Computed values

Calculations on the gas-phase reaction Hf(NMe2)2(OH)2 → Hf(NMe2)2(OH) + OH with a collision-limit estimate on ωB97M-V//PBE0-D3(BJ) (remark: not checked against measurements) yield a log10 of the upper limit to the high-pressure-limit rate constant (s⁻¹) at 200 °C of -43.3, a log10 of the upper limit to the high-pressure-limit rate constant (s⁻¹) at 300 °C of -32.8 and a log10 of the upper limit to the high-pressure-limit rate constant (s⁻¹) at 400 °C of -25.4.
Calculations on the gas-phase reaction HfCpCl3 → HfCpCl2 + Cl with a collision-limit estimate on r2SCAN-D4//PBE0-D3(BJ) (remark: not checked against measurements) yield a log10 of the upper limit to the high-pressure-limit rate constant (s⁻¹) at 200 °C of -35.8, a log10 of the upper limit to the high-pressure-limit rate constant (s⁻¹) at 300 °C of -26.4 and a log10 of the upper limit to the high-pressure-limit rate constant (s⁻¹) at 400 °C of -19.9.
Calculations on the gas-phase reaction [Ba(OEt)2]2 → 2 Ba(OEt)2 with a collision-limit estimate on ωB97M-V//PBE0-D3(BJ) (remark: not checked against measurements) yield a log10 of the upper limit to the high-pressure-limit rate constant (s⁻¹) at 200 °C of -3.0, a log10 of the upper limit to the high-pressure-limit rate constant (s⁻¹) at 300 °C of 1.2 and a log10 of the upper limit to the high-pressure-limit rate constant (s⁻¹) at 400 °C of 4.0.
Calculations on the gas-phase reaction HfCl3(OEt) → HfCl3 + OEt with a collision-limit estimate on ωB97M(2)//PBE0-D3(BJ) (remark: not checked against measurements) yield a log10 of the upper limit to the high-pressure-limit rate constant (s⁻¹) at 200 °C of -38.2, a log10 of the upper limit to the high-pressure-limit rate constant (s⁻¹) at 300 °C of -28.2 and a log10 of the upper limit to the high-pressure-limit rate constant (s⁻¹) at 400 °C of -21.1.
Calculations on the gas-phase reaction SeMe(SiH3) → SeMe + SiH3 with a collision-limit estimate on ωB97M(2)//PBE0-D3(BJ) (remark: not checked against measurements) yield a log10 of the upper limit to the high-pressure-limit rate constant (s⁻¹) at 200 °C of -16.8, a log10 of the upper limit to the high-pressure-limit rate constant (s⁻¹) at 300 °C of -10.8 and a log10 of the upper limit to the high-pressure-limit rate constant (s⁻¹) at 400 °C of -6.6.
Calculations on the gas-phase reaction Te(SiH3)Cl → TeCl + SiH3 with a collision-limit estimate on PBE0-D3(BJ) (remark: not checked against measurements; spin-orbit coupling is treated only roughly) yield a log10 of the upper limit to the high-pressure-limit rate constant (s⁻¹) at 200 °C of -9.7, a log10 of the upper limit to the high-pressure-limit rate constant (s⁻¹) at 300 °C of -5.1 and a log10 of the upper limit to the high-pressure-limit rate constant (s⁻¹) at 400 °C of -1.8.
Calculations on the gas-phase reaction Te(vinyl)2 → Te(vinyl) + vinyl with a collision-limit estimate on PBE0-D3(BJ) (remark: not checked against measurements) yield a log10 of the upper limit to the high-pressure-limit rate constant (s⁻¹) at 200 °C of -9.3, a log10 of the upper limit to the high-pressure-limit rate constant (s⁻¹) at 300 °C of -4.4 and a log10 of the upper limit to the high-pressure-limit rate constant (s⁻¹) at 400 °C of -1.0.
With a collision-limit estimate on r2SCAN-D4//PBE0-D3(BJ), we obtain for the gas-phase reaction Al(CH2Ph)Cl2 → AlCl2 + CH2Ph (remark: not checked against measurements) a log10 of the upper limit to the high-pressure-limit rate constant (s⁻¹) at 200 °C of -9.9, a log10 of the upper limit to the high-pressure-limit rate constant (s⁻¹) at 300 °C of -4.8 and a log10 of the upper limit to the high-pressure-limit rate constant (s⁻¹) at 400 °C of -1.2.
With a collision-limit estimate on PBE0-D3(BJ), we obtain for the gas-phase reaction Se(OSiMe3)2 → Se(OSiMe3) + OSiMe3 (remark: not checked against measurements) a log10 of the upper limit to the high-pressure-limit rate constant (s⁻¹) at 200 °C of -11.4, a log10 of the upper limit to the high-pressure-limit rate constant (s⁻¹) at 300 °C of -5.9 and a log10 of the upper limit to the high-pressure-limit rate constant (s⁻¹) at 400 °C of -2.0.
With a collision-limit estimate on ωB97M(2)//PBE0-D3(BJ), we obtain for the gas-phase reaction SeH(OtBu) → SeH + OtBu (remark: not checked against measurements) a log10 of the upper limit to the high-pressure-limit rate constant (s⁻¹) at 200 °C of -7.1, a log10 of the upper limit to the high-pressure-limit rate constant (s⁻¹) at 300 °C of -2.8 and a log10 of the upper limit to the high-pressure-limit rate constant (s⁻¹) at 400 °C of 0.2.
Calculations on the gas-phase reaction MnCp(CO)3 → MnCp(CO)2 + CO with a collision-limit estimate on ωB97M(2)//PBE0-D3(BJ) (remark: not checked against measurements; far from the other functionals; a ground state's spin is unsure) yield a log10 of the upper limit to the high-pressure-limit rate constant (s⁻¹) at 200 °C of -15.5, a log10 of the upper limit to the high-pressure-limit rate constant (s⁻¹) at 300 °C of -9.6 and a log10 of the upper limit to the high-pressure-limit rate constant (s⁻¹) at 400 °C of -5.4.
Calculations on the gas-phase reaction Cr(PF3)5 → Cr(PF3)4 + PF3 with a collision-limit estimate on CCSD(T)//PBE0-D3(BJ) (remark: not checked against measurements) yield a log10 of the upper limit to the high-pressure-limit rate constant (s⁻¹) at 200 °C of -0.7, a log10 of the upper limit to the high-pressure-limit rate constant (s⁻¹) at 300 °C of 2.6 and a log10 of the upper limit to the high-pressure-limit rate constant (s⁻¹) at 400 °C of 5.0.
With a collision-limit estimate on CCSD(T)//PBE0-D3(BJ), we obtain for the gas-phase reaction [Ag(OMe)]2 → 2 Ag(OMe) (remark: not checked against measurements) a log10 of the upper limit to the high-pressure-limit rate constant (s⁻¹) at 200 °C of -1.5, a log10 of the upper limit to the high-pressure-limit rate constant (s⁻¹) at 300 °C of 1.9 and a log10 of the upper limit to the high-pressure-limit rate constant (s⁻¹) at 400 °C of 4.3.
Calculations on the gas-phase reaction SiCl3(NCO) → SiCl3 + NCO with a collision-limit estimate on PBE0-D3(BJ) (remark: not checked against measurements) yield a log10 of the upper limit to the high-pressure-limit rate constant (s⁻¹) at 200 °C of -34.6, a log10 of the upper limit to the high-pressure-limit rate constant (s⁻¹) at 300 °C of -25.4 and a log10 of the upper limit to the high-pressure-limit rate constant (s⁻¹) at 400 °C of -18.9.
Calculations on the gas-phase reaction Ti(C5Me5)H3 → Ti(C5Me5)H2 + H with a collision-limit estimate on PBE0-D3(BJ) (remark: not checked against measurements; a structure keeps a stray imaginary mode) yield a log10 of the upper limit to the high-pressure-limit rate constant (s⁻¹) at 200 °C of -7.0, a log10 of the upper limit to the high-pressure-limit rate constant (s⁻¹) at 300 °C of -2.5 and a log10 of the upper limit to the high-pressure-limit rate constant (s⁻¹) at 400 °C of 0.6.
Calculations on the gas-phase reaction SnCl(NMe2)3 → SnCl(NMe2)2 + NMe2 with a collision-limit estimate on ωB97M(2)//PBE0-D3(BJ) (remark: not checked against measurements) yield a log10 of the upper limit to the high-pressure-limit rate constant (s⁻¹) at 200 °C of -6.0, a log10 of the upper limit to the high-pressure-limit rate constant (s⁻¹) at 300 °C of -1.3 and a log10 of the upper limit to the high-pressure-limit rate constant (s⁻¹) at 400 °C of 2.0.